Pb₄Cd₃Te₂SSe₄ (space group #8) by SevenNet-l3i5 (machine-learned potential) (remark: doubtful: the cell and its end members may not have kept one structure) => energy of mixing from Pb4Cd3S3Se4 and Pb4Cd3Te3Se4 in the Cm structure 1.634 meV/atom